Simulation summary

r²SCAN+rVV10 run on C6H12O (Pc) finished: formation energy = -0.27 eV per atom
r²SCAN run on CsIrO4 (I4_1/a) finished: formation energy = -0.93 eV per atom
r²SCAN run on BaRh2Sn2 (P4/nmm) finished: formation energy = -0.64 eV per atom
r²SCAN run on Sr2NiAuN (P4/mmm) finished: formation energy = -0.68 eV per atom
r²SCAN+rVV10 run on Tl2LaInCl6 (P21/c) finished: formation energy = -1.78 eV per atom
r²SCAN run on Mo2Rh3Ir3 (Pm) finished: formation energy = -0.32 eV per atom
r²SCAN run on Sr2MgAg4Zn3 (P-4m2) finished: formation energy = -0.21 eV per atom
r²SCAN run on BaNiSn2 (Cmcm) finished: formation energy = -0.52 eV per atom